HSE06 run on Y2PtN2 (space group I4/mmm), O substituting for N, 1 in 10 finished: substitution energy = -2.88 eV
r²SCAN run on hexagonal AlCuTi6 (space group P-6m2, #187), neutral Ti interstitial (Ti_{i}), 24-atom cell finished: average DOS within approximately ±0.4 eV of the Fermi level = 1.093 states/eV per atom
SevenNet-l3i5 (machine-learned potential) run on tetragonal Al2SiSe (space group I-42d, #122), (110) surface, 4.0 Å film finished: surface energy per unit area = 0.47 J/m2
HSE06 run on Mg3Y2Cu (space group R-3m), Sc substituting for Y, 1 in 8 finished: substitution energy = 0.29 eV
r²SCAN run on rhombohedral Ge2Si7C (space group R3m, #160) finished: average DOS within approximately ±0.2 eV of the Fermi level = 0.045 states/eV per atom
r²SCAN+SOC run on monoclinic Cu8Au3 (space group C2/m, #12) (remark: doubtful: it includes the strain energy of another functional's geometry) finished: heat of formation = -0.05 eV/atom
HSE06 run on double perovskite IrLa2NaO6, neutral O vacancy (V_{O}) (site 3 of 3), 40-atom cell, from the pure elements (remark: doubtful: it includes the strain energy of another functional's geometry) finished: formation enthalpy = 3.70 eV
GGA-PBEsol run on tetragonal CuZrSiAs (space group P4/nmm, #129) finished: average DOS within approximately ±0.4 eV of the Fermi level = 0.224 states/eV per atom